Rb2KAlAs2 [Ibam] by r²SCAN+rVV10 → elastic constant C44 9.4 GPa, elastic constant C55 16.2 GPa, elastic constant C66 10.0 GPa
C3H6N2O [I4_1/a] by r²SCAN+rVV10 shifted to the HSE06 gap → direct absorption onset at α = 1 μm⁻¹ 6.65 eV, calculated onset–gap separation (E_onset − E_gap) 0.09 eV, direct absorption onset at α = 10 μm⁻¹ 6.80 eV, direct optical absorption coefficient α at λ = 589 nm 0.00 per μm, limiting efficiency of a 0.5-micrometre-thick solar cell based on the direct absorption spectrum 0.0 %